Experiment gives undoped ZnTe (F-43m) a band gap of 2.26 eV (bulk). According to HSE06, a Hg dopant on a Zn site (Hg_Zn) in ZnTe (zinc telluride) (space group P6₄22, hexagonal) (1 out of 12) has a theoretical widest gap near the Fermi level of 1.055 eV and a theoretical gap between filled and empty levels of 1.055 eV.

According to r2SCAN, a Mg dopant on an In site (Mg_In) (site 2 of 2) in CoIn (space group P6/mmm, hexagonal) (1 out of 18) (remark: doubtful) has a substitution energy of 0.12 eV.